Calculated properties

r2SCAN gives In2YBa3O4 (P-421m, no. 113) a G-modulus of 28 GPa and a Young's modulus of 72 GPa.
r2SCAN gives Ti2MgN2 (P4/nmm, no. 129) an enthalpy of formation of -1.46 eV/atom.
r2SCAN gives Y4Ni3Si (Pmm2) a crystallographic density Dx of 5.60 g/cm^3, an energy relative to competing phases of 30 meV/atom, a cohesive energy Ec of 4.90 eV/atom and a DOS at EF of 0.69 per eV per atom.
r2SCAN predicts that ScAl3C3 (P63/mmc) has an enthalpy of formation of -0.49 eV/atom.
r2SCAN predicts that Al6Pt3Ni (P-3m1, no. 164) has a net magnetic moment μ of 0.00 μB per atom.
RPBE gives a (0001) slab of PtTe (R-3m, no. 166) (slab: large) a DFT (RPBE) adsorption energy for O* of 2.07 eV, an OH adsorption energy using the revised PBE functional of Hammer, Hansen and Nørskov of 1.03 eV and a RPBE adsorption energy of O relative to that of OH of 1.04 eV.
r2SCAN+U predicts that FeMg4O5 (Cm, no. 8) has an enthalpy of formation of -2.72 eV/atom.
r2SCAN predicts that lithium fluoride (LiF) (Fm-3m, no. 225) has a G-modulus of 58 GPa and a Young's modulus of 139 GPa. Experimentally, LiF (Fm-3m) has a shear modulus of 45 GPa and a Young's modulus of 110 GPa.
r2SCAN gives CsYSc2Te4 (R-3m) an incompressibility of 41 GPa.
r2SCAN predicts that ZnLu2Se4 (Pnma, no. 62) has a net magnetic moment μ of 0.00 μB per atom.
r2SCAN gives CaBi6O4(PO4)4 (P-1) a net magnetic moment μ of 0.00 μB per atom.
r2SCAN gives Co6CsGe8 (P6/mmm, no. 191) a G-modulus of 35 GPa and a Young's modulus of 86 GPa.